| compound | system | method | remark | result |
|---|---|---|---|---|
| interstitial Au in amorphous Al$_{2}$O$_{3}$ | charge +3, Fermi level at mid-gap, mean over cells' lowest sites | DD-PBE0 on r2SCAN geometries | not checked against measurements; a learned potential made the glass | solution energy relative to an isolated Au atom 2.72 eV |
| a 5-atom Pd cluster on bare cubic TaN(100), distorted | lowest form found, unreacted with the surface | RPBE | the same calculation in r2SCAN+rVV10 missed its lab check; rests on an intact structure that is metastable against reacting with the surface; this method wrongly makes the bulk metal magnetic; a soft, vacancy-free slab, unlike the real crystal | formation energy per atom relative to the bulk metal 0.19 eV |